Computed values

compound, space group, functional, result, lab value
Na₂Ni₂GeSi, P4mm, PBEsol, volume 17.8 Å³ per atom, -
LiBaF3, Pm-3m, r²SCAN, volume 12.6 Å³ per atom, -
CaIn₂Te, I4/mmm, r2SCAN+rVV10, density 5.38 g/cm³; energy above competing phases 262 meV/atom; cohesive energy 3.20 eV/atom; states at Fermi level 0.41 per eV per atom, -
Zr₂Mo₃Al, P6₃/mmc, r²SCAN, net magnetic moment 0.00 μB per atom, -
ScInBr₆, R3, a fit to the RPA's screening (on r2SCAN's bands), inverse range of the screening 1.20 Å⁻¹, -
PdP4S3, I-43m, r2SCAN+rVV10, static dielectric constant 6.1, -
monoclinic yttrium niobate, -, r²SCAN, density 5.53 g/cm³; energy above competing phases -113 meV/atom; cohesive energy 7.12 eV/atom, density = 5.52 g/cm³
lithium tungstate-IV, -, r²SCAN, density 6.19 g/cm³; energy above competing phases 26 meV/atom; cohesive energy 5.61 eV/atom, -